Q: What does r2SCAN give for Tc3C2 (P-6m2)?
A: The net magnetic moment μ is 0.0 μB/atom.